Simulation summary

| Formula | Symmetry | System | Functional | Result | observed |
|---|---|---|---|---|---|
| Ag2BeSiO4 | Pc | - | r²SCAN | density 5.88 g/cm³; energy above competing phases 14 meV/atom; cohesive energy 5.13 eV/atom | - |
| CuHg3GaTe5 | C222_1 | - | r2SCAN+rVV10 | density 7.26 g/cm³; energy above competing phases 15 meV/atom; cohesive energy 2.40 eV/atom | - |
| ZnPbP8 | P4/nmm | - | r²SCAN | density 3.85 g/cm³; energy above competing phases 34 meV/atom; cohesive energy 3.24 eV/atom | - |
| ordered Mg0.25Hg0.5Zn0.25Se | I-42m | - | r2SCAN+rVV10 | density 6.33 g/cm³; energy above competing phases 33 meV/atom; cohesive energy 2.64 eV/atom | - |
| RbAgSe2 | P4/mbm | - | r2SCAN+rVV10 | density 5.01 g/cm³; energy above competing phases 85 meV/atom; cohesive energy 2.92 eV/atom | - |
| CaSn3 | Pm-3m | - | DFT-LDA | density 6.62 g/cm³; energy above competing phases -50 meV/atom; states at Fermi level 0.24 per eV per atom | density 5.989 g/cm³ (298 K) |
| PrRuO4 | P21/c | - | r2SCAN+U | density 6.57 g/cm³; energy above competing phases -25 meV/atom | - |
| HgGa2S2 | R-3m | - | r2SCAN+rVV10 | density 5.68 g/cm³; energy above competing phases 43 meV/atom; cohesive energy 3.17 eV/atom | - |
| LiPb2 | P-3m1 | - | r²SCAN | density 8.61 g/cm³; cohesive energy 2.56 eV/atom; states at Fermi level 0.293 per eV per atom | - |
| LiAg2AsTeS3 | Pmn2_1 | - | r²SCAN | density 4.48 g/cm³; energy above competing phases 80 meV/atom; cohesive energy 3.00 eV/atom | - |
| ZrRhSi | P-62m | - | GGA-PBEsol | density 7.86 g/cm³; energy above competing phases 39 meV/atom; states at Fermi level 0.75 per eV per atom | - |
| Sc2Si4O11 | P2_1/c | - | r²SCAN | density 3.23 g/cm³; cohesive energy 6.66 eV/atom | - |
| NaW2N3 | P6_3/mmc | - | r²SCAN | density 11.38 g/cm³; energy above competing phases -108 meV/atom; cohesive energy 5.89 eV/atom; states at Fermi level 0.14 per eV per atom | - |
| IrPt3Cu2Au2As | Amm2 | - | r2SCAN+rVV10 | density 16.76 g/cm³; energy above competing phases 150 meV/atom; cohesive energy 5.02 eV/atom; states at Fermi level 0.45 per eV per atom | - |
| GeAs | P4/m | nonmagnetic calculation | r²SCAN | density 3.71 g/cm³; cohesive energy 3.40 eV/atom | GeAs (tetragonal high-pressure phase (distorted NaCl), quenched, I4mm): density 6.1 g/cm³ (X-ray density) |
| ScZr2Nb5Cu4 | P4/mmm | - | r²SCAN | density 7.70 g/cm³; energy above competing phases 30 meV/atom; cohesive energy 5.34 eV/atom; states at Fermi level 0.87 per eV per atom | - |
| LaCoTeO6 | P6_322 | - | r²SCAN | density 6.03 g/cm³; energy above competing phases -60 meV/atom; cohesive energy 5.13 eV/atom | - |
| RbPr2LuRe2O12 | C2/c | - | r²SCAN | density 5.54 g/cm³; energy above competing phases 138 meV/atom | - |
| BaLaY3Si3O13 | P63 | - | r²SCAN | density 5.01 g/cm³; energy above competing phases 20 meV/atom; cohesive energy 6.83 eV/atom | - |
| wolframite-type ScTaO4 | - | - | r²SCAN | density 6.89 g/cm³; energy above competing phases -71 meV/atom; cohesive energy 7.37 eV/atom | - |
| MgCoAl4 | Pmma | - | r²SCAN | density 3.31 g/cm³; energy above competing phases 24 meV/atom; cohesive energy 3.70 eV/atom; states at Fermi level 0.25 per eV per atom | - |
| AcOF | F-43m | - | r²SCAN | density 8.25 g/cm³; energy above competing phases 39 meV/atom; cohesive energy 6.51 eV/atom | AcOF (CaF2 type, Fm-3m): density 8.28 g/cm³ (X-ray density from lattice constants, X-ray diffraction) |
| Cu2NiO2 | C2/c | - | r2SCAN+U | density 5.77 g/cm³; energy above competing phases 168 meV/atom | - |
| Lu2ZrS5 | Pnma | - | vdW-DF-cx | density 6.53 g/cm³; energy above competing phases -13 meV/atom | - |
| K2AgVSe4 | Fddd | - | r2SCAN+rVV10 | density 4.01 g/cm³; energy above competing phases 38 meV/atom; cohesive energy 3.55 eV/atom | - |
| NiV2O6 | C2/m | - | r²SCAN | density 4.26 g/cm³; energy above competing phases 19 meV/atom; cohesive energy 5.67 eV/atom | - |
| Cu2Ag2Sn | P4/m | - | r2SCAN+rVV10 | density 9.72 g/cm³; energy above competing phases 114 meV/atom; cohesive energy 3.51 eV/atom; states at Fermi level 0.26 per eV per atom | - |
| Ag3Zn5Al3 | P3m1 | - | r²SCAN | density 7.11 g/cm³; energy above competing phases 22 meV/atom; states at Fermi level 0.27 per eV per atom | - |
| Fe3Ni2 | I4/mmm | - | r²SCAN | density 8.35 g/cm³; energy above competing phases 62 meV/atom; cohesive energy 4.69 eV/atom; states at Fermi level 0.96 per eV per atom | - |
| ZnTiN2 | Pna2_1 | - | r²SCAN | density 4.90 g/cm³; energy above competing phases -57 meV/atom; cohesive energy 5.00 eV/atom | - |
| MgSc3Zr2N6 | C2/m | - | r²SCAN | density 5.13 g/cm³; energy above competing phases 6 meV/atom; cohesive energy 6.47 eV/atom; states at Fermi level 0.13 per eV per atom | - |
| SrHo2PtO5 | P4/mbm | - | r²SCAN | density 9.57 g/cm³ | - |